{"formula": "HfZrO4 (HZO)", "sg": "Cmmm, orthorhombic", "case": "n-type carriers", "xc": "PBEsol on HSE06 bands + spin-orbit coupling", "remark": "The power factor isn't converged with the carriers' mesh of wavevectors", "drift mobility at room temperature [cm²/Vs]": 37, "weighted carrier mobility at room temperature [cm²/Vs]": 98, "diffusivity at room temperature [cm²/s]": 0.96, "transport lifetime τ_tr at room temperature [fs]": 19, "acoustic phonon contribution to resistivity (to the nearest 5%)": 0.00, "transport effective mass at room temperature [m₀]": 0.94}
{"formula": "wurtzite zinc oxide", "case": "n-type carriers", "xc": "PBEsol on HSE06 bands", "carrier drift mobility in the a direction at room temperature [cm²/Vs]": 360, "carrier drift mobility in the c direction at room temperature [cm²/Vs]": 330}